compound  symmetry  theory  atomic volume [A^3/atom]
YCo4P3  P4/mmm  r2SCAN  12.7
ordered Ba0.5Sr0.5TiO3  Cm  HSE06  12.4